Computed values

formula, space group, method, remark, energy relative to the Fd-3m structure [meV/atom]
rutile tin dioxide, #136, DFT (LDA), doubtful: it includes the strain energy of another functional's geometry, -263.5